Simulation summary

| crystal | space group | case | functional | energy relative to the unstrained structure [meV atom⁻¹] | average in-plane stress (tensile positive) [GPa] |
|---|---|---|---|---|---|
| magnesium cadmium sulfide Mg2Cd3S5 | #166 | (10-10) biaxial strain, ε∥ = +2%, ε⊥ = 0 | r2SCAN | 8.805 | 3.488 |